| Crystal | Symmetry | System | Theory | Remark | Shortest B–Ge bond length, q = -1 [Å] | Δr(B) from the lattice site, q = -1 [Å] | Shortest B–Ge bond length, q = -3 [Å] | Δr(B) from the lattice site, q = -3 [Å] |
|---|---|---|---|---|---|---|---|---|
| ordered GeSe0.75S0.25 | P-1, triclinic | substitutional B impurity at the Se site, an ordered alloy, on the 2i site with 3 Ge neighbours at a mean 2.56 Å | HSE06 | this charge state isn't settled | 2.07 | 0.29 | 2.10 | 0.22 |